Computed values

Crystal & Space group & Functional & Theoretical energy gap [eV] \\
\hline
orthorhombic SnGeSi$_{2}$O$_{8}$ & #71 & HSE06@PBE & 4.40 \\